Formula	Case	Method	Remark	Length of the shortest adsorbate-to-surface O-Ta bond [Å]
COS adsorbed on bare cubic TaN(100), distorted	coverage 0.65 per nm², intact	vdW-DF2	the thin slab distorts; the surface is metastable, as it has a lower form; a bond of the surface opens	1.97